Calculated properties

MoO₂Cl₂ in Cc, free-standing 2D crystal, N = 2 layers; HISS; mean electron effective mass 0.83 m_e
Ga₂S₃ in Cmc2₁, free-standing 2D crystal, 1L; HISS (remark: doubtful); mean electron effective mass 0.64 m_e
InAlSe₃ in Cc; DFT (PBEsol); mean electron effective mass 0.15 m_e
Tl₂PtCl₅Br in I4mm; DFT-LDA; mean electron effective mass 0.64 m_e
LiScAuAl in F-43m; SCAN; mean electron effective mass 0.75 m_e
ZrTeS4 in C2/m; GLLB-SC (remark: doubtful); mean electron effective mass 0.31 m_e
BaSeS in Cc; DFT (PBEsol); mean electron effective mass 0.27 m_e
Cd₂Si₂P₃As in C2; GLLB-SC; mean electron effective mass 0.36 m_e
KBiSe₂ in R3m; PBEsol+D3(BJ); mean electron effective mass 0.17 m_e
Na₅AsO₄Te in P4/nmm; HSE06 hybrid DFT; mean electron effective mass 0.35 m_e
SbSeCl in R-3m; r²SCAN+D3(BJ); mean electron effective mass 0.26 m_e
Mg2CdZnSe4 in P3m1; r²SCAN+D3(BJ)-ATM; mean electron effective mass 0.16 m_e
KTlCu₂Cl₄ in I222; r2SCAN meta-GGA (remark: doubtful); mean electron effective mass 4.50 m_e
Fr₃K₂AgSbP in R3m; DFT (PBEsol); mean electron effective mass 0.15 m_e
Ba₂Al₃GaSe₈ in Pm; r2SCAN meta-GGA; mean electron effective mass 0.55 m_e
WMoSe₂Te₂ in Cm, free-standing 2D crystal, N = 3 layers; r²SCAN-L; mean electron effective mass 0.56 m_e